indium telluride In$_3$Te$_4$ (#166), sheet, 2 layers / PBE+D3(BJ) / cleaving energy 0.47 J/m2
gallium aluminum phosphide Ga$_5$AlP$_6$ (#156) / PBE / calculated maximum gap around the Fermi energy 1.373 eV / calculated energy of the lowest unoccupied state relative to the highest occupied state 1.373 eV
CdI2-type iron dibromide, sheet, 1 layer / r²SCAN / magnetic moment 1.33 μ_B/atom
ordered Sn$_{0.4}$Ge$_{0.6}$ (#8), As$_{Ge}$ (site 6 of 6), 1 in 18 / PBEsol / energy of substitution 0.31 eV
scandium indium nitride Sc$_5$InN$_6$ (#65), v$_{Sc}^{×}$ (site 3 of 3), 24-atom cell / PBE (remark: doubtful: the moment doesn't fit the electron count, so bands are partly filled on this k-mesh) / M$_{tot}$ per cell 0.580 μB / max. atomic spin moment m$_s$ 0.100 μB
scandium indium gallium nitride Sc$_3$InGaN$_5$ (#8) / PBEsol / calculated bandgap 1.03 eV
magnesium mercury zinc sulfide MgHgZn$_2$S$_4$ (#6) / r²SCAN / orientationally averaged effective hole mass (harmonic average) 0.431 mₑ / energy relative to the composition-weighted average of HgZnS$_2$ and MgZnS$_2$ in their R3m forms 0.005 meV atom⁻¹
AlHfN2F (P-6m2), Zn substituting for Al, 16.7% Zn / PBE / length of lattice vector a 3.354 Å / unit-cell edge length c 6.129 Å / mean dopant-site bond length (CN = 5) 2.117 Å / relative change in mean atomic volume 1.299 %
In$_2$GaB$_3$N$_3$P$_3$ (#157) / r²SCAN / atomic volume 13.2 A^3/atom
intermetallic MnFe$_3$ (#12), (0 1 0) face, 4.8 Å film / LDA (remark: doubtful) / DOS within ~0.2 eV of E$_F$ 1.686 states/eV per atom
Al$_2$Ga$_6$PAs$_7$ (#8) / PBE / density 4.575 g/cm³ / average nearest-neighbor distance ⟨d$_{NN}$⟩ 2.459 Å / length of lattice vector a 13.40 Å / b lattice parameter 4.042 Å / unit-cell edge length c 13.99 Å / ∠(a, c) of the conventional cell 100.0 °
Bi$_2$P$_2$Te$_2$S (#10) / PBEsol / atomic volume 25.1 A^3/atom
4H-zinc monosulfide, (11$\bar{2}$0) face, 5.8 Å film / HSE06@PBE / calculated smallest direct gap 3.743 eV [measured: bulk ZnS (4H, P63mc): band gap = 3.85 eV]
tungsten arsenide WAs (#186) / revPBE / DOS within ~0.4 eV of E$_F$ 0.950 states/eV per atom
zincblende cadmium(II) selenide (#216), (1 1 0) face, 11.0 Å film / r²SCAN / conduction band minimum below the vacuum level 4.29 eV [measured: CdSe (P63mc): electron affinity = 4.95 eV (approximate value)]
ordered Cd$_{0.5}$Hg$_{0.5}$S (#160) / PET-OMAD-S (machine-learned potential) / atomic volume 25.0 A^3/atom
YSb (yttrium monoantimonide) (#71) / PBEsol / calculated bandgap 0.00 eV
Rb4ClF3 (Pm-3m) / PBEsol / transverse wave speed c$_T$ in a polycrystalline solid 1.849 km/s / Debye temperature (elastic) 206.1 K
zirconium tin sulfide ZrSnS$_4$ (#10), sheet, 2 layers / PBEsol (remark: doubtful: the gap is so narrow that the bands may be crossed or inverted) / calculated smallest direct gap 0.844 eV
HfZrTiNi$_3$Sn$_3$ (#8) / SevenNet-0 (machine-learned potential) / Hill shear modulus 33.00 GPa / Young's modulus E in the Hill approximation 90.75 GPa / maximum zone-centre phonon frequency ω$_{max}$ of the modelled cell 209.2 cm⁻¹ / energy relative to the composition-weighted average of HfZr$_2$Ni$_3$Sn$_3$ and HfTi$_2$Ni$_3$Sn$_3$ in their Imm2 forms 5.827 meV atom⁻¹
In2AlAs2Sb (P3m1) / MS2 (remark: doubtful: it includes the strain energy of another functional's geometry) / formation energy from the elements -0.24 eV atom⁻¹
VCrCl6, sheet / PBEsol / WF 5.82 eV
B2 TiOs / PBEsol (remark: doubtful) / avg. Fermi velocity v$_F$ 6.883 10⁵ m/s
tantalum tungsten nitride TaWN$_2$ (#44), (1 0 0) face, 5.8 Å film / PBE / calculated bandgap 0.00 eV
aktashite (Cu$_6$Hg$_3$As$_4$S$_{12}$), As$_{S}^{×}$ (site 4 of 4), 25-atom cell, from the pure elements / LDA (remark: doubtful: it includes the strain energy of another functional's geometry) / defect formation energy 1.04 eV
ordered GaTe$_{0.5}$S$_{0.5}$, sheet / LDA (remark: doubtful) / conduction band minimum below the vacuum level 4.90 eV
Ga$_6$P$_2$NAs$_3$ (#157) / PBEsol (remark: doubtful: it includes the strain energy of another functional's geometry) / energy relative to the composition-weighted average of Ga$_2$PAs and Ga$_2$NAs in their P3m1 forms -25.91 meV atom⁻¹
Li2PtSb (F-43m), (110) surface, 4.5 Å film / SevenNet-l3i5 (machine-learned potential) / surface energy σ 0.46 J/m2
stishovite (SiO2) (P42/mnm), (100) surface, 12.6 Å film / PBEsol / conduction band minimum below the vacuum level 3.86 eV [measured: SiO2 (phase not stated): electron affinity = 0.9 eV]
Bi$_2$Te$_2$Se (#166), sheet, 3 layers / PBE+D3(BJ) / valence band maximum below the vacuum level 5.02 eV
Li2AlInSe4 (I-4) / RPBE / effective mass of electrons 0.29 mₑ
ZrPtSe3Te (P3m1), neutral Zr-on-Pt antisite, 24-atom cell, from the pure elements / PBE+D3(BJ) / defect formation energy -1.29 eV